[DFT-r2SCAN] zircon-type HfSiO4, Ru(Si) center (remark: this charge state isn't settled): Q_Bader(Ru), q = +1 = 1.93 e, Q_Bader(Ru), q = 0 = 1.70 e, Q_Bader(Ru), q = -2 = 1.14 e